Simulation summary

Crystal; Space group; System; Theory; Remark; Result
NbAlO4; P2/c, monoclinic; (001) surface plane, 9.7 Å film; HSE03; doubtful: it includes the strain energy of another functional's geometry; surface energy γ 1.40 J/m^2
SnRuBa2O6; Fm-3m, cubic; point defect v(Ba)[0], 30-atom cell; PBEsol; -; spin polarisation in the vicinity of the Fermi level -64.94 %
Zr3SSe3Te2; P3m1; Sb substituting for Te (site 1 of 2), 1 in 8; LDA; -; electronic density of states near the Fermi level (within about 0.4 eV) 0.293 states/eV per atom
Pd5Co; Cmmm, orthorhombic; (100) surface plane, 3.8 Å film; PBEsol; -; "mean NN distance 2.519 Å; vertical distance between the film's topmost and bottommost nuclei 2.618 Å; minimum atomic pair distance r_min 2.478 Å"